First-principles data

Ba2Pd6SbTe in C2/m; r2SCAN; Bader partial charge averaged over Ba sites 1.36 e; Bader partial charge averaged over Pd sites -0.43 e; Bader partial charge averaged over Sb sites 0.10 e; Bader partial charge averaged over Te sites -0.22 e
BaPt4Ga2 in P42/mnm; r2SCAN; Bader partial charge averaged over Ba sites 1.25 e; Bader partial charge averaged over Pt sites -0.62 e; Bader partial charge averaged over Ga sites 0.62 e
tetragonal SnIn3Mg4Ba2 in P-4m2, No. 115; r2SCAN; Bader partial charge averaged over Ba sites 1.20 e; Bader partial charge averaged over Mg sites 1.29 e; Bader partial charge averaged over In sites -1.98 e; Bader partial charge averaged over Sn sites -1.61 e
orthorhombic Y3GeC in Pnma, No. 62; r2SCAN; Bader partial charge averaged over Y sites 1.61 e; Bader partial charge averaged over Ge sites -2.42 e; Bader partial charge averaged over C sites -2.40 e